First-principles data

The reaction MoCl5 → MoCl4* + Cl* at a full inhibitor layer of methanesulfonic acid (bound by MeSO3H → CH3SO3* + ½ H2; 5.6 per nm²), less one molecule per cell, on bare (100) face of TiN (1.78 nm² cell, gas at 10 Pa) was studied in transition-state theory on r2SCAN+rVV10 (remark: not checked against measurements; each molecule is taken to wait as the bound ion; from a constrained structure, not a true saddle; the adsorbed precursor is ionized, so this holds only at about one per cell; with estimated vibrations), where its Arrhenius activation energy of the reaction from the adsorbed state (400 °C) equals 0.41 eV, its log10 of the prefactor of the reaction from the adsorbed state in s⁻¹ (400 °C) equals 10.8, its log10 of the rate constant of the reaction from the adsorbed state in s⁻¹ (400 °C) equals 7.7 and its log10 of the forward rate per site in s⁻¹, ignoring the reverse reaction (400 °C) equals 4.1.
(cyclopentadienyl)tris(dimethylamido)hafnium adsorbed on a full inhibitor layer of benzenethiol (bound by PhSH → C6H5S* + ½ H2; 2.0 per nm²) on clean W(110) (1.48 nm² cell) was studied in r2SCAN+rVV10 (remark: not checked against measurements), where its molecular adsorption energy (negative if bound) equals -0.91 eV.
Within transition-state theory on optB88-vdW//r2SCAN+rVV10, the reaction O-H* + WCl5 → O-WCl4* + HCl at a full inhibitor layer of acetylacetone (enol) (bound by Hacac + OH* → C5H7O2* + H2O; 3.6 per nm²), less one molecule per cell, on a-Al$_{2}$O$_{3}$ slab with 7.2 surface OH per nm² (1.11 nm² cell, gas at 10 Pa) (remark: not checked against measurements; a product has no bond to the surface, and might desorb; a surface atom is drawn up, over an unknown barrier; from a constrained structure, not a true saddle; one patch of a glass that a learned potential made; the slab has a lower form; the top may be a constrained point on the way into the layer; with estimated vibrations) is found to have a log10 of the reverse rate constant in s⁻¹ (400 °C) of 4.3.
The reaction [C2H5O]* + Hf(NEtMe)4 → NEtMe* + [C2H5O]Hf(NEtMe)3 (Hf(NEtMe)4 = tetrakis(ethylmethylamido)hafnium) at a full inhibitor layer of ethanol (bound by EtOH + OH* → C2H5O* + H2O; 5.9 per nm²), less one molecule per cell, on a-HfO$_{2}$ slab with 6.7 surface OH per nm² (1.19 nm² cell) was studied in ωB97M-V//r2SCAN+rVV10 (remark: not checked against measurements; crowded by its periodic images; from a constrained structure, not a true saddle; one patch of a glass that a learned potential made), where its activation barrier (from the adsorbed state) equals 1.93 eV.
The reaction Mo(PhEt)* + H2 → MoH(PhEt)* + H* (with that H on an atom that held the fragment) on amorphous WO3 with 4.1 OH per nm² (a model of tungsten's native oxide), carrying the product of Mo(PhEt)2 → Mo(PhEt)* + PhEt (1.46 nm² cell, gas at 10 Pa) was studied in transition-state theory on optB88-vdW//r2SCAN+rVV10 (remark: not checked against measurements; a higher saddle may lie on the way; a lower path may exist; a spin crossing wasn't calculated; one patch of a glass that a learned potential made; the path runs on past a lower product; the precursor's own reaction is doubtful; the product can fall back, so it assumes a further step that takes 1 s; with estimated vibrations), where its log10 of the net rate per site in s⁻¹, ignoring competing reactions (150 °C) equals -12.0, its log10 of the net rate per site in s⁻¹, ignoring competing reactions (250 °C) equals -11.6, its log10 of the net rate per site in s⁻¹, ignoring competing reactions (350 °C) equals -11.3 and its log10 of the net rate per site in s⁻¹, ignoring competing reactions (450 °C) equals -11.1.
Tetrakis(dimethylamido)hafnium adsorbed on a full inhibitor layer of aniline (bound by aniline → C6H6N* + ½ H2; 4.0 per nm²), less one molecule per cell, on 0.25 ML O(hcp)/Ru(0001) in the (2×2) phase (1.76 nm² cell) was studied in r2SCAN+rVV10, where its shortest distance from the molecule's H to the surface's Ru equals 2.96 Å, its height of the precursor's Hf above the undisturbed layer's top heavy atom equals 0.7 Å and its net Bader charge of the adsorbed molecule equals 0.00 e.
The reaction Mo(C6H6)2 → Mo(C6H6)* + C6H6 at a full inhibitor layer of acetylacetone (enol) (bound by Hacac + NH2* → C5H7O2* + NH3; 3.4 per nm²), less one molecule per cell, on amorphous Si$_{3}$N$_{4}$ with surface densities of 4.3 NH$_{2}$ and 4.3 NH per nm² (1.16 nm² cell, gas at 10 Pa) was studied in transition-state theory on optB88-vdW//r2SCAN+rVV10 (remark: not checked against measurements; an unconfirmed saddle; an upper limit; its edge-sharing tetrahedra may be unusually reactive; one patch of a glass that a learned potential made; the slab has a lower form; with estimated vibrations), where its log10 of the rate constant of the reaction from the adsorbed state in s⁻¹ (250 °C) equals -9.5.
Within optB88-vdW//r2SCAN+rVV10, the reaction HfCl4 → HfCl3* + Cl* at a full inhibitor layer of butanethiol (bound by BuSH → C4H9S* + ½ H2; 5.7 per nm²), less one molecule per cell, on clean Ir(111) (1.59 nm² cell) (remark: not checked against measurements) is found to have a transition-state energy (relative to the separated reactants) of 0.49 eV, an activation barrier (from the adsorbed state) of 1.31 eV, a shift of the transition-state energy by the inhibitor (inhibited less uninhibited surface, each at its best site) of 1.78 eV and a reaction energy (from the separated reactants to the adsorbed products) of -0.40 eV.